First-principles data

[LAK on r2SCAN geometries] amorphous InGaZnO_x (In/Ga/Zn molar ratio 2/1/1), Zn atom (bonded to 4 O; 2.98 Å from the defect) at an O vacancy holding one H (charge +1; as H on metal; the missing O was bonded to 2 In and 1 Ga; nearest metals In at 2.1 Å, In at 2.4 Å, Zn at 2.6 Å, Ga at 2.7 Å and Zn at 3.1 Å) (remark: such values missed their lab check; a learned potential made the glass): quadrupole coupling C_Q of ⁶⁷Zn = 26.3 MHz
[r2SCAN with semicore states] amorphous InGaZnO4 with a low mass density of 4.75 g cm⁻³, Zn atom (bonded to 3 O at 1.86 to 1.87 Å), pristine structure from quench run 1 (remark: such values missed their lab check; a learned potential made the glass): quadrupole coupling C_Q of ⁶⁷Zn = 59.1 MHz
[r²SCAN] amorphous InZnO_x (In/Zn = 1/5), Zn atom (bonded to 4 O; 3.35 Å from the defect) at an O vacancy (charge 0; the missing O was bonded to 1 In and 3 Zn; nearest metals Zn at 1.6 Å, Zn at 1.7 Å, In at 2.2 Å, Zn at 2.6 Å and Zn at 3.1 Å) (remark: such values missed their lab check; a learned potential made the glass): quadrupole coupling C_Q of ⁶⁷Zn = 24.3 MHz, field-gradient asymmetry η = 0.85
[r²SCAN] amorphous InGaZnO_x (In/Ga/Zn molar ratio 4/2/3), Zn atom (bonded to 4 O; 2.92 Å from the defect) at an O vacancy holding one H (charge -1; as H on metal; the missing O was bonded to 3 In and 1 Zn; nearest metals In at 1.9 Å, In at 2.2 Å, In at 2.2 Å, In at 2.4 Å and Zn at 2.9 Å) (remark: such values missed their lab check; a learned potential made the glass; it may ionize in a larger cell; metals trap two of the electrons, and in HSE06 such forms are almost never as stable as charge +1): quadrupole coupling C_Q of ⁶⁷Zn = 17.6 MHz, field-gradient asymmetry η = 0.84
[HSE06 on r2SCAN geometries] amorphous InGaZnO_x (In/Ga/Zn molar ratio 5/1/3), Zn atom (bonded to 3 O at 1.84 to 1.95 Å), pristine structure from quench run 1 (remark: such values missed their lab check; a learned potential made the glass): quadrupole coupling C_Q of ⁶⁷Zn = 54.6 MHz
[HSE06 on r2SCAN geometries] amorphous InGaZnO_x (In/Ga/Zn molar ratio 5/1/6), Zn atom (bonded to 4 O; 3.38 Å from the defect) at an O vacancy holding one H (charge +1; as H on metal; the missing O was bonded to 1 In and 3 Zn; nearest metals Zn at 1.8 Å, In at 2.1 Å, Zn at 2.4 Å, Zn at 2.4 Å and In at 3.6 Å) (remark: such values missed their lab check; a learned potential made the glass): quadrupole coupling C_Q of ⁶⁷Zn = 13.3 MHz
[r2SCAN with semicore states] amorphous InGaZnO_x (In/Ga/Zn molar ratio 1/1/4), Zn atom (bonded to 4 O at 1.91 to 2.23 Å), pristine structure from quench run 4 (remark: such values missed their lab check; a learned potential made the glass): quadrupole coupling C_Q of ⁶⁷Zn = 30.4 MHz
[HSE06 on r2SCAN geometries] amorphous InGaZnO_x (In/Ga/Zn molar ratio 1/1/2), Zn atom (bonded to 3 O; to 4 O without the defect; 1.84 Å from the defect) at an O vacancy (charge 0; the missing O was bonded to 1 In and 2 Zn; nearest metals In at 1.8 Å, Zn at 1.8 Å, Zn at 2.2 Å, Zn at 2.8 Å and In at 3.4 Å) (remark: such values missed their lab check; a learned potential made the glass): quadrupole coupling C_Q of ⁶⁷Zn = 25.2 MHz